Computed values

We ran M06-SX on As2NbSi2Zr (P4mm) and found that its calculated VBM–CBM gap is 0.0 eV. We ran r2SCAN on Au2GeO4Sr (I222) (-1% uniaxial strain along [010]) and found that its mean atomic volume is 16 Å³ per atom. When Mg3WN4 (I-42m) is calculated with PBEsol, the Debye temperature (elastic) is 493.9 K. When Ni2Sc2Zn (Immm) (-2.25% biaxial strain in the (010) plane) is calculated with r2SCAN, the lattice parameter a is 3.987 Å, the unit cell dimension b is 5.254 Å, the c is 7.305 Å, the calculated density is 5.918 g cm⁻³, the average nearest-neighbor distance ⟨dNN⟩ is 2.475 Å and the minimum first-shell distance around Zn is 2.463 Å. When O8SSeTe2 (Cm) is calculated with PET-OMat-S (machine-learned potential), the mean atomic volume is 16 Å³ per atom. When AsGePSn (I2_12_12_1) is calculated with PBEsol, the mean atomic volume is 23 Å³ per atom. When BaK2MnO8V2 (P-3m1) (-2% biaxial strain in the (11-20) plane) is calculated with PBEsol, the max. atomic spin moment ms is 3.873 μ_B, the E(ε) − E(0) is 6.029 meV atom⁻¹ and the avg. in-plane stress (+ = tension) is -3.196 GPa. When Ba2BiCu4Sn3 (P-4m2) (+2% biaxial strain in the (100) plane) is calculated with r2SCAN, the c is 11.10 Å, the calculated density is 7.370 g cm⁻³, the average nearest-neighbor distance ⟨dNN⟩ is 2.866 Å, the minimum first-shell distance around Ba is 3.498 Å, the longest Ba bond length in the first coordination shell is 3.950 Å and the strain perpendicular to the (100) plane is -1.651 %.